DFT results

* Fe$_{2}$CoNi in Pmmm: PW91 electronic DOS in a window of about ±0.2 eV centered on the Fermi energy 0.927 states/eV per atom, mean magnitude of the group velocity on the Fermi surface 3.129 10⁵ m/s, DOS spin polarization near E$_{F}$ -60.04 %, highest spin magnetic moment among all atomic sites 2.560 μB
* Fe2RuNi2 in I4mm, on the lattice of Fe2CoNi2: GGA-PBEsol (remark: doubtful) electronic DOS in a window of about ±0.2 eV centered on the Fermi energy 1.031 states/eV per atom, DOS spin polarization near E$_{F}$ -1.79 %, highest spin magnetic moment among all atomic sites 2.446 μB